DFT results

With r2SCAN+rVV10, we obtain for a single W adatom on Zr-substituted Cu(111) (Zr in 1/4 of the top layer) (remark: the adatom is metastable, as it's lower once it enters or rearranges the surface; the added element's arrangement is assumed) a distance to the nearest Cu atom (at its lowest site) of 2.55 Å, a height above the clean surface's outermost atom (at its lowest site) of 1.35 Å, a Bader charge (at its lowest site) of -0.66 e and a magnitude of its Hirshfeld spin moment (at its lowest site) of 0.50 μB.